Relaxed structures from a DFT study of these cases:
- tetrakis(dimethylamido)hafnium adsorbed on a full inhibitor layer of (dimethylamino)trimethylsilane (bound by SiMe3(NMe2) → SiC5H14N* + ½ H2; 1.9 per nm²) on bare cubic TaN(100), distorted
- the reaction Hf(NMe2)4 → Hf(NMe2)3* + NMe2* (Hf(NMe2)4 = tetrakis(dimethylamido)hafnium) at a full inhibitor layer of (dimethylamino)trimethylsilane (bound by SiMe3(NMe2) → SiC5H14N* + ½ H2; 1.9 per nm²) on bare cubic TaN(100), distorted
- the reaction Hf(NMe2)4 → C8H23HfN4* + H* (by C-H scission, on the surface's metal atoms; Hf(NMe2)4 = tetrakis(dimethylamido)hafnium) at a full inhibitor layer of (dimethylamino)trimethylsilane (bound by SiMe3(NMe2) → SiC5H14N* + ½ H2; 1.9 per nm²) on bare cubic TaN(100), distorted
- the reaction [C5H14NSi]* + Hf(NMe2)4 → NMe2* + [C5H14NSi]Hf(NMe2)3* (Hf(NMe2)4 = tetrakis(dimethylamido)hafnium) at a full inhibitor layer of (dimethylamino)trimethylsilane (bound by SiMe3(NMe2) → SiC5H14N* + ½ H2; 1.9 per nm²) on bare cubic TaN(100), distorted
- tetrakis(dimethylamido)hafnium adsorbed on a full inhibitor layer of (dimethylamino)trimethylsilane (bound by SiMe3(NMe2) → SiC5H14N* + ½ H2; 1.9 per nm²), less one molecule per cell, on bare cubic TaN(100), distorted
- the reaction Hf(NMe2)4 → C8H23HfN4* + H* (by C-H scission, on the surface's metal atoms; Hf(NMe2)4 = tetrakis(dimethylamido)hafnium) at a full inhibitor layer of (dimethylamino)trimethylsilane (bound by SiMe3(NMe2) → SiC5H14N* + ½ H2; 1.9 per nm²), less one molecule per cell, on bare cubic TaN(100), distorted

They can include metastable forms and reference structures, such as a clean host or a free molecule. Learned potentials proposed many of the starting structures, and made any amorphous part.

A slab (C23H66HfN55Si3Ta48), relaxed in r2SCAN+rVV10 with the first 32 atoms held:
196
Lattice="12.4087 0 0 0 12.4087 0 0 0 27.5" pbc="T T F"
N 0 0 6
N 3.102 0 6
N 6.204 0 6
N 9.306 0 6
Ta 1.551 1.551 6
Ta 4.653 1.551 6
Ta 7.755 1.551 6
Ta 10.858 1.551 6
N 0 3.102 6
N 3.102 3.102 6
N 6.204 3.102 6
N 9.306 3.102 6
Ta 1.551 4.653 6
Ta 4.653 4.653 6
Ta 7.755 4.653 6
Ta 10.858 4.653 6
N 0 6.204 6
N 3.102 6.204 6
N 6.204 6.204 6
N 9.306 6.204 6
Ta 1.551 7.755 6
Ta 4.653 7.755 6
Ta 7.755 7.755 6
Ta 10.858 7.755 6
N 0 9.306 6
N 3.102 9.306 6
N 6.204 9.306 6
N 9.306 9.306 6
Ta 1.551 10.858 6
Ta 4.653 10.858 6
Ta 7.755 10.858 6
Ta 10.858 10.858 6
Ta 2.91 0.003 8.136
N 4.651 1.343 8.082
N 10.857 1.352 8.137
N 1.555 1.73 8.088
N 7.758 1.706 8.108
Ta 3.277 3.074 8.145
Ta 9.466 3.067 8.121
N 1.555 4.456 8.097
N 7.767 4.461 8.141
N 4.59 4.82 8.119
N 10.856 4.807 8.097
Ta 2.882 6.218 8.15
Ta 9.146 6.197 8.109
N 4.608 7.572 8.081
N 10.838 7.573 8.14
N 1.555 7.949 8.071
N 7.751 7.914 8.104
Ta 9.449 9.298 8.132
N 1.562 10.663 8.093
N 7.756 10.68 8.101
N 4.635 11.048 8.091
N 10.86 11.011 8.104
Ta 9.154 12.391 8.126
Ta 0.153 0.016 8.247
Ta 6.06 3.097 8.208
Ta 0.144 6.229 8.243
Ta 6.284 6.182 8.21
Ta 3.292 9.314 8.16
Ta 6.058 9.336 8.225
Ta 12.28 3.041 8.299
Ta 12.283 9.254 8.298
Ta 6.333 12.354 8.302
Ta 7.664 1.444 10.192
Ta 4.703 1.604 10.17
Ta 10.916 4.572 10.172
Ta 1.51 4.696 10.183
Ta 4.766 4.708 10.223
Ta 7.621 4.719 10.229
Ta 4.759 7.645 10.184
Ta 7.636 7.598 10.208
Ta 10.914 10.761 10.184
Ta 1.466 10.918 10.173
N 9.28 3.102 10.343
N 9.297 6.177 10.345
Ta 10.973 7.828 10.347
N 3.116 9.28 10.343
N 9.293 9.281 10.337
Ta 4.745 10.792 10.31
N 3.093 12.391 10.35
N 9.318 12.405 10.337
Ta 1.457 1.536 10.394
Ta 10.967 1.664 10.353
N 3.132 3.126 10.381
N 3.107 6.184 10.406
Ta 1.484 7.767 10.4
Ta 7.657 10.937 10.408
N 12.35 6.16 10.543
N 6.263 9.228 10.482
N 6.09 0.041 10.602
N 6.241 3.087 10.59
N 0.082 3.187 10.629
N 0.069 9.373 10.644
N 12.317 12.381 10.554
N 6.194 6.197 10.903
H 4.188 8.439 12.483
C 1.505 1.311 12.616
C 1.513 7.571 12.639
H 9.383 0.445 12.734
H 9.634 6.074 12.682
H 2.612 10.333 12.723
N 4.714 10.481 12.699
C 7.587 10.894 12.655
H 1.482 0.24 12.837
H 4.813 1.068 12.767
N 10.937 1.842 12.777
H 10.319 3.871 12.849
H 4.945 3.966 12.823
N 10.906 7.755 12.77
H 9.006 2.698 12.905
H 11.362 5.705 12.888
H 1.677 6.514 12.893
H 8.868 8.242 12.881
H 5.9 8.721 12.886
H 9.942 9.636 12.939
H 7.677 9.832 12.909
H 2.455 1.702 13.013
H 0.564 4.482 12.973
H 7.44 4.482 13.02
H 0.112 10.651 12.984
H 3.249 11.963 13.001
H 10.983 12.141 12.957
H 2.381 8.099 13.052
C 4.883 9.057 13.069
H 8.445 11.364 13.139
C 10.341 0.569 13.234
C 10.023 2.902 13.25
C 10.558 6.377 13.179
C 3.403 10.912 13.212
H 6.425 1.491 13.322
C 9.819 8.61 13.277
H 4.594 5.624 13.375
C 5.573 0.834 13.523
Si 6.059 11.424 13.503
Si 0.171 2.078 13.583
H 7.052 6.108 13.583
Si 0.084 8.201 13.589
C 4.817 4.602 13.721
C 0.511 3.889 13.888
C 7.175 5.068 13.924
C 0.088 10.048 13.893
H 4.628 8.895 14.123
H 10.186 0.555 14.318
H 10.015 2.967 14.347
H 3.941 4.22 14.253
H 10.414 6.306 14.263
H 3.322 10.74 14.294
H 1.495 3.946 14.365
H 9.764 8.588 14.375
H 5.148 1.121 14.491
H 0.977 10.294 14.481
H 11.632 10.352 14.487
H 12.203 4.352 14.567
N 5.988 4.558 14.567
H 8.032 5.022 14.606
H 12.34 0.249 15.292
C 0.006 1.338 15.307
C 0.021 7.489 15.333
C 6.072 10.898 15.315
H 0.14 6.406 15.36
H 6.381 9.859 15.446
H 7.065 1.541 15.828
H 8.821 1.683 15.82
H 6.237 7.175 15.828
H 5.115 11.04 15.826
H 6.807 11.516 15.84
H 0.916 1.592 15.86
H 11.57 1.73 15.882
H 11.524 7.752 15.886
H 0.867 7.918 15.881
C 7.929 1.795 16.455
H 2.385 3.349 16.452
Hf 6.054 4.077 16.539
H 3.528 1.119 16.573
C 6.078 7.218 16.909
N 4.394 2.995 17.029
N 7.805 3.136 16.986
H 3.284 4.785 16.962
H 9.876 3.553 17.093
H 5.145 7.775 17.09
H 7.994 1.034 17.249
H 5.177 1.054 17.217
C 3.142 3.717 17.16
C 4.224 1.584 17.29
H 6.894 7.81 17.35
N 6.024 5.884 17.462
C 8.974 3.545 17.728
H 8.838 4.55 18.129
H 2.717 3.621 18.171
H 3.818 1.401 18.297
H 9.183 2.867 18.569
C 5.814 5.889 18.896
H 4.875 6.393 19.173
H 5.761 4.865 19.284
H 6.631 6.398 19.428

A slab (C23H66HfN55Si3Ta48), relaxed in r2SCAN+rVV10 with the first 32 atoms held:
196
Lattice="12.4087 0 0 0 12.4087 0 0 0 27.5" pbc="T T F"
N 0 0 6
N 3.102 0 6
N 6.204 0 6
N 9.306 0 6
Ta 1.551 1.551 6
Ta 4.653 1.551 6
Ta 7.755 1.551 6
Ta 10.858 1.551 6
N 0 3.102 6
N 3.102 3.102 6
N 6.204 3.102 6
N 9.306 3.102 6
Ta 1.551 4.653 6
Ta 4.653 4.653 6
Ta 7.755 4.653 6
Ta 10.858 4.653 6
N 0 6.204 6
N 3.102 6.204 6
N 6.204 6.204 6
N 9.306 6.204 6
Ta 1.551 7.755 6
Ta 4.653 7.755 6
Ta 7.755 7.755 6
Ta 10.858 7.755 6
N 0 9.306 6
N 3.102 9.306 6
N 6.204 9.306 6
N 9.306 9.306 6
Ta 1.551 10.858 6
Ta 4.653 10.858 6
Ta 7.755 10.858 6
Ta 10.858 10.858 6
Ta 2.912 0.004 8.13
N 4.647 1.35 8.083
N 10.845 1.357 8.13
N 1.556 1.727 8.095
N 7.766 1.717 8.103
Ta 3.272 3.08 8.144
Ta 9.474 3.081 8.121
N 1.553 4.465 8.1
N 7.767 4.465 8.143
N 4.595 4.822 8.119
N 10.858 4.818 8.094
Ta 2.888 6.224 8.148
Ta 9.137 6.198 8.112
N 4.614 7.576 8.086
N 10.835 7.573 8.135
N 7.75 7.918 8.106
N 1.551 7.951 8.073
Ta 9.452 9.297 8.131
N 1.56 10.67 8.096
N 7.756 10.676 8.1
N 4.634 11.045 8.096
N 10.85 11.02 8.104
Ta 9.138 12.391 8.125
Ta 6.066 3.103 8.216
Ta 6.286 6.184 8.211
Ta 3.287 9.31 8.158
Ta 6.06 9.336 8.238
Ta 0.142 0.025 8.263
Ta 12.279 3.047 8.29
Ta 0.139 6.238 8.254
Ta 12.277 9.262 8.289
Ta 6.333 12.358 8.285
Ta 7.657 1.451 10.184
Ta 4.702 1.612 10.169
Ta 10.915 4.578 10.168
Ta 1.508 4.707 10.187
Ta 4.765 4.696 10.226
Ta 7.621 4.716 10.237
Ta 7.641 7.601 10.209
Ta 4.76 7.652 10.19
Ta 10.908 10.768 10.181
Ta 1.459 10.937 10.177
Ta 10.957 1.653 10.346
N 9.279 3.1 10.33
N 9.298 6.175 10.347
Ta 10.971 7.811 10.344
N 3.111 9.283 10.345
N 9.294 9.281 10.334
Ta 4.742 10.785 10.313
N 3.092 12.397 10.346
N 9.309 12.404 10.329
Ta 1.443 1.518 10.407
N 3.125 3.121 10.378
N 3.11 6.183 10.404
Ta 1.483 7.758 10.4
Ta 7.653 10.925 10.403
N 6.262 9.223 10.497
N 6.088 0.036 10.587
N 6.246 3.085 10.604
N 0.078 3.181 10.622
N 12.351 6.154 10.563
N 0.067 9.368 10.625
N 12.298 12.375 10.579
N 6.199 6.194 10.901
H 4.187 8.476 12.519
C 1.467 1.279 12.635
H 4.862 3.962 12.596
C 1.51 7.592 12.642
H 9.202 0.637 12.722
H 9.69 6.036 12.685
H 2.623 10.386 12.732
N 4.727 10.518 12.703
C 7.603 10.888 12.651
H 1.454 0.207 12.847
N 10.887 1.877 12.752
H 9.043 2.917 12.82
H 10.47 3.95 12.756
N 10.909 7.756 12.769
H 4.814 1.13 12.857
H 11.428 5.727 12.928
H 1.661 6.538 12.915
H 8.86 8.201 12.88
H 5.902 8.753 12.907
H 9.906 9.616 12.924
H 7.679 9.827 12.909
H 0.007 10.683 12.944
H 2.407 1.68 13.046
H 3.274 12.013 12.99
H 10.718 12.185 12.993
H 6.514 1.486 13.12
H 0.664 4.421 13.057
H 4.058 5.478 13.115
H 2.38 8.12 13.051
C 4.888 9.098 13.093
H 8.476 11.351 13.117
C 10.162 0.683 13.235
C 10.07 3.03 13.177
C 10.595 6.375 13.193
C 3.42 10.964 13.214
C 9.805 8.592 13.271
H 7.133 4.802 13.406
C 5.677 0.886 13.49
C 4.407 4.491 13.46
Si 6.087 11.457 13.494
Si 0.117 2.032 13.597
Si 0.079 8.236 13.581
H 3.535 3.903 13.753
H 6.333 6.325 13.804
C 0.042 10.087 13.858
C 0.513 3.823 13.96
C 6.55 5.317 14.191
H 4.641 8.953 14.152
H 9.984 0.72 14.315
H 10.06 3.13 14.27
H 10.434 6.316 14.275
H 3.338 10.806 14.298
H 9.752 8.577 14.369
H 0.94 10.375 14.41
H 5.443 1.237 14.499
H 1.459 3.822 14.51
N 5.348 4.588 14.541
H 11.596 10.364 14.481
H 12.184 4.32 14.591
H 7.883 2.876 15.087
H 7.206 5.429 15.068
H 12.118 0.171 15.24
C 12.262 1.251 15.29
C 0.033 7.541 15.333
C 6.075 10.966 15.316
H 0.183 6.46 15.364
H 6.404 9.938 15.478
H 11.419 1.684 15.837
H 5.104 11.097 15.804
H 6.783 11.617 15.84
H 8.011 1.33 15.933
H 0.748 1.431 15.889
H 11.53 7.78 15.888
H 0.867 7.995 15.878
H 2.871 1.282 16.026
H 4.337 6.856 16.035
C 7.981 2.423 16.075
H 8.958 2.718 16.492
Hf 5.328 4.069 16.495
H 4.533 1.209 16.621
C 3.542 1.625 16.827
H 1.512 3.412 16.802
N 6.886 2.824 16.923
N 3.604 3.072 16.914
H 5.506 7.836 16.939
C 4.761 7.029 17.03
C 2.379 3.645 17.434
H 2.461 4.733 17.496
N 5.345 5.813 17.556
H 3.952 7.409 17.675
H 3.185 1.179 17.769
H 6.928 1.096 18.147
C 6.937 2.194 18.226
H 2.153 3.267 18.443
H 6.069 2.481 18.831
H 7.84 2.476 18.789
H 6.741 6.786 18.816
C 5.947 6.025 18.854
H 6.396 5.101 19.229
H 5.209 6.364 19.597

A slab (C23H66HfN55Si3Ta48), relaxed in r2SCAN+rVV10 with the first 32 atoms held:
196
Lattice="12.4087 0 0 0 12.4087 0 0 0 27.5" pbc="T T F"
N 0 0 6
N 3.102 0 6
N 6.204 0 6
N 9.306 0 6
Ta 1.551 1.551 6
Ta 4.653 1.551 6
Ta 7.755 1.551 6
Ta 10.858 1.551 6
N 0 3.102 6
N 3.102 3.102 6
N 6.204 3.102 6
N 9.306 3.102 6
Ta 1.551 4.653 6
Ta 4.653 4.653 6
Ta 7.755 4.653 6
Ta 10.858 4.653 6
N 0 6.204 6
N 3.102 6.204 6
N 6.204 6.204 6
N 9.306 6.204 6
Ta 1.551 7.755 6
Ta 4.653 7.755 6
Ta 7.755 7.755 6
Ta 10.858 7.755 6
N 0 9.306 6
N 3.102 9.306 6
N 6.204 9.306 6
N 9.306 9.306 6
Ta 1.551 10.858 6
Ta 4.653 10.858 6
Ta 7.755 10.858 6
Ta 10.858 10.858 6
N 4.687 1.381 8.029
Ta 2.95 0.047 8.134
N 10.837 1.35 8.124
N 1.524 1.732 8.091
N 7.768 1.721 8.094
Ta 9.493 3.088 8.121
N 7.762 4.442 8.092
N 1.531 4.476 8.096
N 4.631 4.789 8.096
N 10.862 4.834 8.087
Ta 2.926 6.195 8.135
Ta 9.126 6.191 8.118
N 4.656 7.548 8.08
N 10.829 7.576 8.14
N 1.564 7.934 8.093
N 7.75 7.923 8.091
Ta 3.274 9.281 8.141
Ta 9.468 9.304 8.128
N 1.586 10.695 8.1
N 7.752 10.66 8.096
N 4.625 11.033 8.123
N 10.848 11.03 8.096
Ta 9.113 12.385 8.128
Ta 3.259 3.061 8.169
Ta 6.325 6.15 8.237
Ta 0.137 0.034 8.266
Ta 6.049 3.101 8.307
Ta 12.259 3.058 8.277
Ta 0.137 6.256 8.262
Ta 6.059 9.337 8.271
Ta 12.285 9.268 8.276
Ta 6.334 12.379 8.266
Ta 7.651 1.484 10.18
Ta 7.656 4.639 10.213
Ta 10.912 4.583 10.163
Ta 1.531 4.707 10.174
Ta 7.703 7.661 10.165
Ta 4.691 7.827 10.166
Ta 10.921 10.753 10.171
Ta 1.49 10.949 10.178
Ta 4.61 1.613 10.343
Ta 10.952 1.607 10.342
N 9.297 3.086 10.338
N 3.13 6.199 10.349
N 9.298 6.181 10.349
Ta 11 7.776 10.348
N 9.32 9.257 10.343
N 3.104 12.383 10.342
N 9.299 12.403 10.319
Ta 1.427 1.517 10.414
N 3.053 3.143 10.393
Ta 1.48 7.724 10.406
N 3.102 9.331 10.373
Ta 4.795 10.79 10.351
Ta 7.68 10.859 10.376
N 6.135 0.022 10.538
Ta 4.781 4.624 10.453
N 6.166 6.237 10.548
N 6.262 3.042 10.619
N 0.057 3.169 10.602
N 12.366 6.129 10.569
N 6.287 9.209 10.551
N 0.084 9.358 10.609
N 12.297 12.348 10.578
H 4.44 1.686 12.112
H 7.675 4.568 12.351
H 4.079 8.682 12.529
C 1.429 1.255 12.618
H 9.717 5.965 12.648
C 1.555 7.515 12.636
C 7.736 10.699 12.603
H 9.292 0.377 12.68
C 4.766 4.733 12.727
N 4.844 10.648 12.734
H 1.473 0.185 12.84
H 6.401 1.403 12.829
N 10.857 1.766 12.753
N 10.96 7.657 12.766
H 7.723 9.619 12.764
H 2.742 10.786 12.828
H 8.929 2.64 12.851
H 10.258 3.8 12.861
H 11.447 5.612 12.865
H 4.404 5.766 12.915
H 7.038 6.156 12.906
H 1.743 6.463 12.891
H 8.917 8.107 12.908
H 0.094 10.56 12.948
H 2.372 1.694 12.965
H 3.957 4.057 13.042
H 0.584 4.363 13.034
H 2.414 8.064 13.04
H 5.794 8.757 13
H 9.975 9.513 12.969
H 10.882 12.063 12.952
H 3.61 12.332 12.982
C 4.818 9.219 13.136
H 8.662 11.055 13.057
C 10.237 0.499 13.201
C 9.938 2.825 13.225
C 7.142 5.102 13.209
C 10.633 6.269 13.155
C 9.867 8.485 13.296
C 3.62 11.281 13.259
Si 6.337 11.369 13.545
Si 0.081 1.978 13.596
N 5.932 4.474 13.583
Si 0.127 8.124 13.593
C 6.402 0.81 13.741
C 0.431 3.778 13.943
C 0.123 9.974 13.868
H 7.896 5.04 14.007
H 10.481 6.182 14.238
H 4.512 9.111 14.181
H 10.051 0.499 14.28
H 7.336 0.992 14.289
H 9.895 2.854 14.321
H 5.583 1.178 14.365
H 9.821 8.449 14.394
H 1.041 10.238 14.401
H 3.555 11.179 14.35
H 1.368 3.811 14.506
H 11.696 10.282 14.502
H 3.379 2.476 14.636
H 12.077 4.263 14.554
H 5.835 6.935 14.822
H 12.166 0.104 15.242
C 12.27 1.189 15.29
C 0.065 7.408 15.333
C 6.286 10.76 15.329
H 0.209 6.327 15.352
H 6.441 9.685 15.426
Hf 5.927 3.908 15.547
H 3.361 0.996 15.596
C 3.427 2.095 15.661
H 11.419 1.591 15.848
H 0.757 1.402 15.878
C 5.608 6.993 15.889
H 11.558 7.645 15.882
H 0.896 7.851 15.89
H 5.363 11.02 15.857
H 7.104 11.254 15.863
H 4.664 7.551 15.998
H 9.785 4.237 16.088
H 9.091 1.779 16.248
H 2.532 2.446 16.195
H 8.504 5.455 16.245
N 4.635 2.532 16.311
N 7.81 3.472 16.251
H 6.392 7.597 16.375
N 5.516 5.675 16.466
H 7.385 1.436 16.565
C 8.817 4.459 16.57
C 8.183 2.163 16.742
H 4.809 0.895 17.639
C 4.757 1.996 17.648
H 9.009 4.513 17.653
H 8.392 2.174 17.824
C 5.151 5.739 17.866
H 4.174 6.225 18.008
H 5.666 2.36 18.135
H 3.903 2.277 18.282
H 5.084 4.738 18.3
H 5.888 6.309 18.453

A slab (C23H66HfN55Si3Ta48), relaxed in r2SCAN+rVV10 with the first 32 atoms held:
196
Lattice="12.4087 0 0 0 12.4087 0 0 0 27.5" pbc="T T F"
N 0 0 6
N 3.102 0 6
N 6.204 0 6
N 9.306 0 6
Ta 1.551 1.551 6
Ta 4.653 1.551 6
Ta 7.755 1.551 6
Ta 10.858 1.551 6
N 0 3.102 6
N 3.102 3.102 6
N 6.204 3.102 6
N 9.306 3.102 6
Ta 1.551 4.653 6
Ta 4.653 4.653 6
Ta 7.755 4.653 6
Ta 10.858 4.653 6
N 0 6.204 6
N 3.102 6.204 6
N 6.204 6.204 6
N 9.306 6.204 6
Ta 1.551 7.755 6
Ta 4.653 7.755 6
Ta 7.755 7.755 6
Ta 10.858 7.755 6
N 0 9.306 6
N 3.102 9.306 6
N 6.204 9.306 6
N 9.306 9.306 6
Ta 1.551 10.858 6
Ta 4.653 10.858 6
Ta 7.755 10.858 6
Ta 10.858 10.858 6
N 4.678 1.375 8.029
Ta 2.939 0.041 8.138
N 10.842 1.352 8.127
N 1.533 1.736 8.086
N 7.767 1.718 8.096
Ta 9.489 3.085 8.118
N 7.765 4.444 8.102
N 1.536 4.474 8.093
N 4.625 4.802 8.095
N 10.86 4.83 8.088
Ta 2.915 6.201 8.136
Ta 9.13 6.191 8.117
N 4.651 7.548 8.079
N 10.827 7.579 8.142
N 1.565 7.939 8.089
N 7.749 7.92 8.094
Ta 3.279 9.288 8.141
Ta 9.46 9.309 8.126
N 1.581 10.689 8.097
N 7.745 10.667 8.097
N 4.626 11.038 8.118
N 10.854 11.027 8.097
Ta 9.123 12.383 8.127
Ta 3.273 3.068 8.17
Ta 6.318 6.149 8.247
Ta 0.142 0.032 8.258
Ta 6.045 3.103 8.281
Ta 12.266 3.056 8.284
Ta 0.139 6.252 8.25
Ta 6.053 9.336 8.263
Ta 12.289 9.265 8.284
Ta 6.325 12.382 8.281
Ta 7.655 1.476 10.181
Ta 10.908 4.582 10.163
Ta 1.52 4.701 10.17
Ta 7.643 4.66 10.222
Ta 7.694 7.654 10.168
Ta 4.69 7.82 10.163
Ta 10.917 10.761 10.173
Ta 1.487 10.942 10.177
N 9.305 0 10.326
Ta 4.625 1.6 10.343
Ta 10.957 1.625 10.345
N 9.292 3.092 10.337
N 3.114 6.205 10.345
Ta 10.992 7.798 10.346
N 9.312 9.264 10.339
Ta 4.787 10.8 10.346
N 3.099 12.385 10.345
Ta 1.437 1.535 10.408
N 3.058 3.141 10.388
Ta 4.768 4.635 10.445
N 9.296 6.184 10.35
Ta 1.474 7.742 10.4
N 3.101 9.333 10.37
Ta 7.678 10.881 10.376
N 6.285 9.221 10.536
N 6.132 0.026 10.558
N 6.259 3.05 10.595
N 0.057 3.181 10.614
N 12.36 6.144 10.554
N 6.153 6.245 10.562
N 0.075 9.372 10.623
N 12.304 12.361 10.571
H 4.476 1.672 12.114
H 7.554 4.596 12.384
H 4.071 8.667 12.492
C 1.456 1.284 12.618
C 1.542 7.549 12.634
C 7.734 10.707 12.598
H 9.317 0.407 12.711
C 4.687 4.746 12.712
H 9.701 5.99 12.653
H 7.745 9.624 12.739
N 4.836 10.632 12.723
H 1.488 0.214 12.842
N 10.885 1.797 12.754
H 10.285 3.831 12.837
N 10.947 7.681 12.763
H 2.733 10.774 12.812
H 6.541 1.346 12.891
H 8.957 2.672 12.884
H 11.433 5.636 12.858
H 4.256 5.759 12.854
H 6.973 6.206 12.916
H 1.754 6.504 12.9
H 8.905 8.125 12.907
H 0.1 10.598 12.944
H 2.405 1.715 12.964
H 3.9 4.03 12.998
H 0.602 4.42 13.003
H 2.391 8.123 13.019
H 5.782 8.737 12.985
H 9.961 9.535 12.961
H 10.912 12.096 12.965
H 3.605 12.316 12.986
C 4.804 9.2 13.11
H 8.653 11.077 13.055
C 10.27 0.533 13.218
C 9.977 2.862 13.227
C 7.048 5.157 13.248
C 10.621 6.294 13.154
C 9.855 8.508 13.292
C 3.611 11.262 13.251
Si 0.115 2.026 13.586
N 5.823 4.565 13.632
Si 0.11 8.158 13.587
Si 6.328 11.33 13.557
C 6.407 0.763 13.802
C 0.467 3.832 13.914
C 0.113 10.008 13.862
H 7.796 5.099 14.047
H 4.484 9.089 14.149
H 10.474 6.208 14.237
H 10.099 0.538 14.3
H 5.555 1.198 14.322
H 9.973 2.912 14.322
H 3.542 11.146 14.341
H 7.285 0.907 14.448
H 9.81 8.476 14.39
H 1.028 10.262 14.406
H 1.416 3.871 14.46
H 12.125 4.316 14.54
H 11.683 10.321 14.489
H 4.944 6.985 14.933
H 3.184 7.111 15.037
H 3.101 2.556 15.056
H 12.256 0.191 15.288
C 12.309 1.281 15.301
C 0.024 7.459 15.333
H 6.493 9.548 15.334
C 6.284 10.62 15.308
H 3.654 0.913 15.381
H 0.155 6.376 15.364
Hf 5.463 4.258 15.649
C 4.093 6.906 15.621
H 7.963 3.023 15.697
H 11.435 1.661 15.838
C 3.533 1.912 15.83
H 5.343 10.792 15.84
H 0.779 1.557 15.888
H 9.119 4.343 15.942
H 11.508 7.709 15.862
H 0.847 7.897 15.904
H 7.069 11.116 15.886
N 4.063 5.594 16.231
N 4.774 2.458 16.323
C 8.261 3.818 16.397
H 4.2 7.705 16.372
H 2.792 1.815 16.639
H 1.981 5.55 16.603
N 7.157 4.712 16.662
H 5.645 0.613 16.881
C 2.94 5.422 17.125
H 8.337 6.401 17.13
C 5.386 1.594 17.307
H 8.628 3.323 17.31
C 7.518 5.793 17.548
H 2.958 4.424 17.567
H 6.299 2.044 17.702
H 6.66 6.445 17.714
H 2.962 6.157 17.944
H 4.71 1.409 18.156
H 7.859 5.422 18.525

A slab (C15H42N51Si3Ta48), relaxed in r2SCAN+rVV10 with the first 32 atoms held:
159
Lattice="12.4087 0 0 0 12.4087 0 0 0 22.5" pbc="T T F"
N 0 0 6
N 3.102 0 6
N 6.204 0 6
N 9.306 0 6
Ta 1.551 1.551 6
Ta 4.653 1.551 6
Ta 7.755 1.551 6
Ta 10.858 1.551 6
N 0 3.102 6
N 3.102 3.102 6
N 6.204 3.102 6
N 9.306 3.102 6
Ta 1.551 4.653 6
Ta 4.653 4.653 6
Ta 7.755 4.653 6
Ta 10.858 4.653 6
N 0 6.204 6
N 3.102 6.204 6
N 6.204 6.204 6
N 9.306 6.204 6
Ta 1.551 7.755 6
Ta 4.653 7.755 6
Ta 7.755 7.755 6
Ta 10.858 7.755 6
N 0 9.306 6
N 3.102 9.306 6
N 6.204 9.306 6
N 9.306 9.306 6
Ta 1.551 10.858 6
Ta 4.653 10.858 6
Ta 7.755 10.858 6
Ta 10.858 10.858 6
N 4.666 7.559 8.032
Ta 2.905 0.008 8.13
N 4.627 1.353 8.086
N 10.802 1.365 8.131
N 1.547 1.725 8.086
N 7.782 1.725 8.108
Ta 9.463 3.125 8.138
N 1.529 4.475 8.123
N 4.636 4.816 8.051
N 10.917 4.818 8.071
Ta 2.903 6.225 8.141
Ta 9.152 6.177 8.099
N 10.865 7.573 8.093
N 7.742 7.879 8.125
N 1.532 7.956 8.055
Ta 9.441 9.266 8.146
N 1.561 10.672 8.109
N 7.76 10.658 8.098
N 4.612 11.029 8.107
N 10.817 11.019 8.099
Ta 9.102 12.38 8.138
Ta 0.118 0.032 8.231
Ta 3.227 3.079 8.198
Ta 6.083 3.096 8.188
N 7.743 4.478 8.16
Ta 0.169 6.246 8.248
Ta 3.265 9.279 8.183
Ta 6.08 9.328 8.242
Ta 12.267 3.039 8.3
Ta 6.353 6.171 8.329
Ta 12.263 9.275 8.285
Ta 6.321 12.358 8.253
Ta 4.544 4.578 10.11
Ta 10.915 4.567 10.148
Ta 4.566 7.774 10.097
Ta 7.633 1.447 10.185
Ta 4.66 1.613 10.183
Ta 1.562 4.637 10.216
N 9.473 6.192 10.193
Ta 10.908 10.774 10.172
Ta 1.442 10.912 10.179
Ta 10.94 1.632 10.345
N 9.262 3.125 10.344
Ta 10.967 7.803 10.311
N 9.289 9.248 10.346
Ta 4.734 10.749 10.332
N 3.088 12.377 10.342
N 9.282 12.404 10.331
Ta 1.446 1.511 10.418
Ta 7.586 4.725 10.449
Ta 7.636 7.573 10.406
Ta 1.548 7.748 10.396
N 3.041 9.387 10.425
Ta 7.657 10.882 10.391
N 6.076 0.005 10.54
N 3.056 3.019 10.547
N 12.406 6.143 10.507
N 3.147 6.166 10.466
N 6.236 9.162 10.502
N 6.191 3.117 10.583
N 0.06 3.159 10.629
N 0.063 9.345 10.616
N 12.29 12.371 10.563
N 7.263 6.171 11.681
H 4.163 8.417 12.487
C 1.452 1.228 12.63
H 9.632 6.021 12.629
C 1.528 7.542 12.626
C 7.606 10.819 12.629
H 9.298 0.461 12.736
N 10.912 7.7 12.717
N 4.727 10.453 12.706
H 1.405 0.155 12.838
H 4.868 1.054 12.823
N 10.89 1.816 12.775
H 11.384 5.652 12.768
H 2.625 10.335 12.778
H 8.987 2.745 12.874
H 10.345 3.865 12.865
H 1.685 6.485 12.88
H 8.865 8.129 12.935
H 5.88 8.66 12.892
H 9.91 9.557 12.922
H 7.678 9.753 12.873
H 0.059 10.611 12.941
H 2.401 1.599 13.046
H 0.597 4.409 12.97
H 3.284 11.961 13.009
H 10.875 12.114 12.985
C 10.577 6.306 13.095
H 2.379 8.068 13.075
C 4.872 9.023 13.069
H 8.479 11.269 13.106
C 10.256 0.566 13.242
H 6.546 1.4 13.203
C 10.003 2.904 13.242
C 3.431 10.912 13.239
C 9.823 8.532 13.27
C 5.686 0.795 13.506
Si 6.099 11.369 13.497
Si 0.126 2.022 13.591
Si 0.076 8.158 13.55
C 0.51 3.825 13.888
C 0.061 10.008 13.851
H 4.61 8.864 14.121
H 10.47 6.205 14.181
H 10.089 0.574 14.325
H 9.976 2.949 14.339
H 3.373 10.764 14.326
H 1.485 3.858 14.385
H 9.825 8.516 14.368
H 0.956 10.268 14.422
H 5.384 1.123 14.504
H 12.2 4.315 14.545
H 11.611 10.3 14.46
H 12.261 0.203 15.305
C 12.355 1.29 15.315
H 0.158 6.368 15.318
C 0.01 7.447 15.293
C 6.121 10.858 15.308
H 6.422 9.818 15.449
H 11.502 7.683 15.84
H 0.838 7.896 15.85
H 5.171 11.016 15.826
H 6.866 11.479 15.816
H 0.861 1.532 15.865
H 11.519 1.701 15.888
